Calculated properties

trigonal Al$_2$GaN$_3$ in P$\bar{3}$m1, #164, (11$\bar{2}$0) face, 8.7 Å thick by HSE06@PBE -> ionization potential 5.52 eV
rhombohedral Ca$_2$NI in R$\bar{3}$m, #166, (11$\bar{2}$0) face, 7.5 Å thick by HSE06@PBE -> ionization potential 4.11 eV
rhombohedral ordered GeS$_{0.5}$Te$_{0.5}$ in R3m, #160, (11$\bar{2}$0) face, 10.0 Å thick by PBE -> ionization potential 4.66 eV
monoclinic PbAu$_2$BaO$_4$ in C2/m, #12, (010) face, 3.8 Å thick by PBE -> ionization potential 5.42 eV
rhombohedral Zr$_2$HfSe$_6$ in R$\bar{3}$, #148, ultrathin sheet, 1L by HSE06@PBE -> ionization potential 6.05 eV
anti-litharge cuprous iodide, ultrathin sheet, 3 layers thick by PBE+D3(BJ) -> ionization potential 4.62 eV [measured: CuI (F-43m): ionisation energy = 6 eV (photoemission threshold)]
trigonal Al$_2$CS in P3m1, #156, (11$\bar{2}$0) face, 3.5 Å thick by LDA -> ionization potential 5.49 eV
rhombohedral ordered SnSe$_{0.5}$Te$_{0.5}$ in R$\bar{3}$m, #166, (11$\bar{2}$0) face, 8.8 Å thick by PBE -> ionization potential 4.59 eV